Task: estimate the HSE06+D3(BJ)-ATM result for a 2D form of Mo1 Se4 W1 (Pmmn) (2 ML).
Answer: ionization potential 5.39 eV

Task: estimate the PBE result for Cd1 Mg2 O4 Zn1(11$\bar{2}$0) surface (P3m1) (thickness t = 5.0 Å).
Answer: ionization potential 5.62 eV

Q: What does HSE06 give for a thin film exposing the (10$\bar{1}$0) face of Cd1 Se1 (ca. 8 Å thick, outermost selenium exchanged for tellurium)?
A: The ionization potential is 5.59 eV.

Q: What does HSE06@PBE give for cubic Na$_2$S(110) surface (thickness t = 13.9 Å)?
A: The ionization potential is 5.32 eV.

Q: What does PBE give for Mo1 Re1 S2 Te2(110) surface (Imm2) (thickness t = 10.2 Å)?
A: The ionization potential is 4.62 eV.

Q: What does PW91 give for As2 Ga3 N1(100) surface (Imm2) (thickness t = 3.7 Å)?
A: The ionization potential is 5.37 eV.

Q: What does PBEsol give for Mg1 O4 Zn3(010) surface (Cm) (thickness t = 4.9 Å)?
A: The ionization potential is 5.83 eV.

Q: What does PBE give for the (110) surface of diaspore (HAlO2) (Pnma) (4.1 Å film)?
A: The ionization potential is 6.59 eV.

Task: estimate the PBEsol result for Al1 O3 Y1(11$\bar{2}$0) surface (R$\bar{3}$c) (thickness t = 10.5 Å).
Answer: ionization potential 6.59 eV

Task: estimate the LDA result for Al1 As3 Ga2(100) surface (Imm2) (thickness t = 4.0 Å).
Answer: ionization potential 5.60 eV

Task: estimate the PBE+D3(BJ) result for a 2D form of Pt3 S2 Se4 (R3) (1-layer-thick film) (remark: doubtful).
Answer: ionization potential 5.66 eV

Q: What does WC give for Ga2 In1 P1 Sb2(010) surface (Imm2) (thickness t = 8.6 Å)?
A: The ionization potential is 4.44 eV.

Q: What does PBE give for B1 CsCl(001) surface (thickness t = 6.9 Å)?
A: The ionization potential is 5.77 eV.
As measured, CsCl (Pm-3m) has an ionisation energy of 7.71 eV (photoelectric threshold).

Q: What does r2SCAN give for Ge1 N4 Si2(010) surface (P2$_1$/m) (thickness t = 7.4 Å)?
A: The ionization potential is 6.06 eV.

Q: What does PBE+D3(BJ) give for a 2D form of Bi3 S3 Sb1 Te3 (Pm) (1-layer-thick film) (remark: doubtful)?
A: The ionization potential is 5.56 eV.

Q: What does r2SCAN+rVV10 give for a sheet of MgIn2Se4 (R-3m) (2 layers)?
A: The ionization potential is 5.62 eV.

Q: What does LAK give for a (010) film of ScInN2 (about 9 Å thick)?
A: The ionization potential is 4.28 eV.

Q: What does PBEsol give for the (110) surface of thortveitite (Sc$_2$Si$_2$O$_7$) (C2/m) (thickness t = 5.1 Å)?
A: The ionization potential is 6.84 eV.

Task: estimate the HSE06@PBE result for Cd1 Mg1 Te3 Zn1(11$\bar{2}$0) surface (P3m1) (thickness t = 6.8 Å).
Answer: ionization potential 5.87 eV

Task: estimate the PW91 result for the (0001) surface of In2S3 (R-3c) (11.6 Å film).
Answer: ionization potential 6.77 eV

Task: estimate the r2SCAN+rVV10 result for Si5 Sn1(010) surface (Imm2) (hydrogen-terminated film, 17.8 Å thick).
Answer: ionization potential 4.38 eV

Task: estimate the PBEsol result for the (11-20) surface of Li2AuAlAs2 (R3m) (4.3 Å film).
Answer: ionization potential 4.62 eV

Q: What does LDA give for a 2D form of 2H-WTe$_2$ (P6$_3$/mmc) (3 ML)?
A: The ionization potential is 4.89 eV.

Task: estimate the PBE result for chalcopyrite CuInS$_2$(110) surface (I$\bar{4}$2d) (thickness t = 5.9 Å).
Answer: ionization potential 5.20 eV
In the lab, CuInS2 (I-42d) shows an ionisation energy of 5.05 eV.

Task: estimate the LDA result for In1 P1(110) surface (thickness t = 8.3 Å).
Answer: ionization potential 5.39 eV
In the lab, it shows an ionisation energy of 5.68 eV (single crystal, (110) face, photoelectric threshold).

Q: What does r2SCAN give for the (100) surface of RuGeS (Pmn21) (7.4 Å film)?
A: The ionization potential is 4.57 eV.

Q: What does r2SCAN give for Cd1 Hg1 Se1 Te1(11$\bar{2}$0) surface (P3m1) (thickness t = 4.5 Å)?
A: The ionization potential is 5.70 eV.

Task: estimate the rev-vdW-DF2 result for a 2D form of 6R-PbI$_2$ (R$\bar{3}$m) (4 ML).
Answer: ionization potential 6.29 eV

Task: estimate the HSE06@PBE result for a sheet of AlOCl (Pmmn) (2 layers).
Answer: ionization potential 8.87 eV

Q: What does PBE give for O2 Si1(010) surface (Pna2$_1$) (thickness t = 14.2 Å)?
A: The ionization potential is 8.08 eV.
In experiments on O2 Si1 (amorphous), the ionisation energy is 9.4 eV.

Task: estimate the r2SCAN+rVV10 result for the (11-20) surface of In4AlP3As2 (R3m) (8.3 Å film).
Answer: ionization potential 5.46 eV

Task: estimate the PBE+D3 result for Cd1 Hg1 S1 Se1(11$\bar{2}$0) surface (R3m) (thickness t = 6.3 Å).
Answer: ionization potential 5.48 eV